First-principles data

An In atom (bonded to 6 O; to 5 O without the defect; 3.30 Å from the defect) at interstitial H (charge -1; as H on metal; nearest metals Zn at 1.9 Å, In at 1.9 Å, In at 2.1 Å, In at 3.2 Å and In at 3.3 Å) in a-In–Ga–Zn–O with cation ratio In:Ga:Zn = 2:2:1 was studied in r²SCAN (remark: not checked against measurements; a learned potential made the glass; usually not the lowest form at this charge; without the cell's charged background, about 0.2 eV higher per unit of positive charge; with the core hole its sign may differ), where its initial-state In 1s core-level shift (CLS) from the mean In binding energy in the defect-free film equals -0.21 eV and its initial-state In 1s core-level binding energy shift relative to the same atom in the defect-free structure equals -0.17 eV.
the gas-phase dissociation GaH3(thf)⁻ (in loosely held pieces) → GaH2(thf) + H⁻ (thf: tetrahydrofuran) was studied in ωB97M-V//ωB97X-D3(BJ) (remark: not checked against measurements; the ion is at best metastable; a dipole-bound anion wouldn't show in this basis), where its dissociation energy D_0 equals 2.61 eV.
Cu interstitial at the interstitial-type Frank partial dislocation in Si in Fd3̄m, #227 (Burgers vector 1/3⟨111⟩, line along ⟨110⟩, fault plane (111), core structure: 5/7 ring, with every atom fourfold, one defect per 15.4 Å of line) was studied in r²SCAN, where its shortest interatomic distance to Cu at the core in charge state +1 equals 2.28 Å, its Löwdin charge on Cu at the dislocation core in charge state +1 equals 0.84 e, its distance from the dislocation core center to the most stable site, q = +1 equals 1.7 Å and its ΔV/V (Voronoi) of its most favorable site in the clean core (q = +1) equals 0.0 %.
The point defect W_Ti in rutile TiO₂ (charge +1, spin 1/2, about D2h symmetry, nucleus: W with 6 O at 1.91 to 1.98 Å, part of the defect and with the most spin) was studied in r²SCAN on HSE06 geometries, where its spin density integrated over the atom's Voronoi cell equals 0.531 electrons.
Within r²SCAN + T-matrix and Boltzmann transport, Mg on C's site in 3C-SiC in F-43m (charge +4, Mg relaxed off the site, like an interstitial beside a vacancy, no free-carrier scattering, 1e20 defects/cm³) (remark: this method missed its lab check on dopants that give free carriers; may not be converged in the phonon mesh) is found to have a lattice thermal conductivity κ_L at 300 K in the mass-only approximation for defect scattering of 452 W m-1 K-1.
the gas-phase dissociative electron attachment e⁻ + V(O)Me2 → VMe2 + O⁻ was studied in ωB97M-V//ωB97X-D3(BJ) (remark: not checked against measurements; unsure, as CCSD(T) disagrees), where its thermodynamic threshold energy at 0 K equals 4.75 eV.
A Ga atom (bonded to 4 O at 1.84 to 1.89 Å) in amorphous indium gallium oxide with an atomic In:Ga ratio of 1:1 (undefected host, quenched structure no. 2) was studied in r²SCAN (remark: such values missed their lab check; a learned potential made the glass), where its ⁷¹Ga quadrupolar coupling constant C_Q equals 10.6 MHz and its electric-field-gradient (EFG) asymmetry η equals 0.27.
the reaction C₂H₅* + O* → CH₃CH* + OH* on the Pt(111) surface was studied in r²SCAN+rVV10//rev-vdW-DF2 (remark: not checked against measurements), where its ΔE_r (each adsorbed species calculated separately) equals 0.02 eV.
Within LDA, α-PbO2-type TiO2 with 1 Sc for Ti and 1 Ta for Ti in 8 formula units (lowest arrangement found, stress-free) (remark: the same calculation in r2SCAN+rVV10 missed its lab check; these methods wrongly put other TiO2 phases below rutile; the α-PbO2-type cell's phonons weren't tested) is found to have a total-energy difference (this phase minus rutile) of -36.3 meV per formula unit.
W_In + H near the a-Al₂O₃/bixbyite-In₂O₃(001) interface (depth into In₂O₃ (bixbyite) from interface 1: 3.7 Å) was studied in TASK (remark: one site in one model; the passivant doesn't stay bonded at the defect; the same calculation in HSE06 missed its lab check), where its ε(+4/+3) relative to the valence band maximum of bixbyite In₂O₃ equals 1.58 eV, its ε(+3/+2) relative to the valence band maximum of bixbyite In₂O₃ equals 2.21 eV and its ε(+2/+1) relative to the valence band maximum of bixbyite In₂O₃ equals 2.55 eV.
an isolated pair of neutral Se and Sr atoms (lowest electronic state found, relative to the separate atoms) was studied in scalar-relativistic Hartree-Fock (remark: not checked against measurements), where its interatomic potential energy U(r) at r = 0.7 Å equals 645.0 eV, its interatomic potential energy U(r) at r = 0.8 Å equals 396.9 eV, its interatomic potential energy U(r) at r = 0.9 Å equals 258.8 eV, its interatomic potential energy U(r) at r = 1 Å equals 174.2 eV, its interatomic potential energy U(r) at r = 1.1 Å equals 118.3 eV and its interatomic potential energy U(r) at r = 1.2 Å equals 80.85 eV.
a near-interface N dangling bond back-bonded to two Si for Si₃N₄ on Si(001) (distance from interface 2 into the amorphous Si₃N₄: 4.1 Å) was studied in TASK (remark: one site in one model; shallow levels aren't counted), where its thermodynamically stable charge state across the entire band gap of Si equals -1 e.
The band of the Ge-Si stretch of SiH3 bonded to Ge (one mode per cell) at the reacting site before the step SiH3* → SiH* + H2(g) (at two bonded surface atoms (Ge-SiH3 and Ge-H)) on otherwise H-covered Ge(110) (1.4 nm² cell) was studied in GGA-PBEsol (remark: not checked against measurements), where its IR intensity per cell with the field normal to the surface equals 0.0 km/mol.
Within r²SCAN+rVV10, a free-standing (010) film of 7 cation layers cut from polar orthorhombic (Pca21) Hf0.5Zr0.5O2 (polar axis c, Hf and Zr in alternate planes, bare) (remark: not checked against measurements) is found to have an average bond length of 2-fold coordinated O at the surface with the lower vacuum level of 1.98 Å, an average QTAIM atomic charge of O coordinated to 2 cations at the surface with the lower vacuum level of -1.22 e, an average bond length of 4-fold coordinated O at the surface with the lower vacuum level of 2.22 Å and an average QTAIM atomic charge of O coordinated to 4 cations at the surface with the lower vacuum level of -1.37 e.
An O atom (in C2F3O2; bonded to C, and to Al of the surface) of reacted CF3COOH (split into C2F3O2 (on Al) and H (on O)) on amorphous Al₂O₃ with a surface OH density of 7.2 nm⁻² (adsorbed at an areal density of 0.90/nm²) was studied in PBEsol ΔSCF on r²SCAN+rVV10 geometries (remark: not checked against measurements; one small patch, and a learned potential made the glass; the surface is metastable, as it has a lower form; other products may be lower), where its O 1s XPS chemical shift referenced to the O atom bonded to C in the free CF₃COOH molecule equals -1.57 eV.
Within HSE06 on r²SCAN geometries (VASP), Al on Ga's site at the coherent twin boundary on (111) in GaAs in F-43m (a rotation twin, charge 0, relative to its site in the bulk) (remark: not checked against measurements) is found to have a site energy E_site in hexagonal (ABA) stacking at a distance of 1.2 Å from the central plane of the fault in the anion-face direction of -0.001 eV and an E_seg (cubic stacking, 2.0 Å from the fault midplane toward the cation face) of -0.009 eV.
the Σ5 (210)[001] symmetric tilt grain boundary in L12 Al3Sc was studied in r²SCAN, where its largest cavity radius, center to nearest nucleus equals 2.34 Å.
The point defect B_Ge in zinc-blende GeSi (using elemental reference phases for the atomic chemical potentials) was studied in rev-vdW-DF2 with HSE06 band edges (remark: not checked against measurements), where its E_form (E_F at midgap) equals 0.12 eV and its lowest-formation-energy charge state at midgap equals -1 e.
the gas-phase reaction Mo(iPrCp)2H2 → Mo(iPrCp)2H + H was studied in a collision-limit estimate on r²SCAN-D4//PBE0-D3(BJ) (remark: not checked against measurements), where its upper-bound log10 k(p→∞) at 200 °C, with k in s⁻¹ equals -13.5, its upper-bound log10 k(p→∞) at 300 °C, with k in s⁻¹ equals -8.2 and its upper-bound log10 k(p→∞) at 400 °C, with k in s⁻¹ equals -4.4.
Within binary-encounter-Bethe (BEB) theory on Hartree-Fock orbitals with an ωB97M-V threshold, gaseous GeH2(CF3) (name: dihydrido(trifluoromethyl)germanium) (remark: not checked against measurements) is found to have a total electron ionization (EI) cross-section maximum of 7.83 Å² and a position of the maximum in the electron ionisation cross-section of 93 eV.
F penetration into stepped Mo(321) (fluorine at 1.8 atoms per nm², moving from its lowest energy minimum at depths up to 2.15 Å to its lowest at depths of 2.15 to 4.3 Å) was studied in r²SCAN+rVV10 + harmonic transition-state theory on rescaled rev-vdW-DF2 geometries and vibrations (remark: not checked against measurements; a host atom moved far off its site), where its decimal logarithm of the rate constant k in reciprocal seconds at 200 °C equals 4.4, its decimal logarithm of the rate constant k in reciprocal seconds at 300 °C equals 5.8 and its decimal logarithm of the rate constant k in reciprocal seconds at 400 °C equals 6.8.
Within r²SCAN+rVV10//rev-vdW-DF2, an adlayer of NO on Si-terminated Mo5Si3(110) (1.01 nm² cell) (remark: not checked against measurements; the surface itself rearranges; at best metastable in rev-vdW-DF2) is found to have an average adsorption energy per adsorbate at a coverage of 11.9 nm⁻² (negative if bound) of -1.76 eV and an average adsorption energy per adsorbate at a coverage of 14.9 nm⁻² (negative if bound) of -1.49 eV.
self-trapped holes (a peroxide at charge +2) in amorphous In-Ga-Zn oxide (In:Ga:Zn = 3:2:1) (on atoms within a few Å of an O site at the top of the valence band, originally bonded to In at 2.01 Å, In at 2.04 Å, In at 2.11 Å) was studied in DD-PBE0 (remark: a learned potential made the glass; not checked against measurements, and a related check on crystals missed; a single hole may be bound too weakly; one site in one model), where its effective electron correlation energy (U) equals -0.54 eV.
Within ωB97M-V//PBE0-D3(BJ), the gas-phase reaction BiMeCl2 → BiCl2 + Me (remark: not checked against measurements) is found to have a bond strength as the dissociation enthalpy at T = 298 K of 208.7 kJ/mol, a reaction Gibbs free energy at 298 K and 1 bar of 164 kJ/mol, a reaction Gibbs free energy at 500 K and 1 bar of 133 kJ/mol and a reaction Gibbs free energy at 700 K and 1 bar of 103 kJ/mol.